Simulation summary

Compound & Functional & Remark & 0 K thermochemical limit for the reaction [eV] \\
\hline
formation of the PtO(OH)⁺/OH⁻ ion pair in electron collisions with free PtO(OH)$_{2}$ molecules & r2SCAN-D4//ωB97X-D3(BJ) & not checked against measurements & 10.43 \\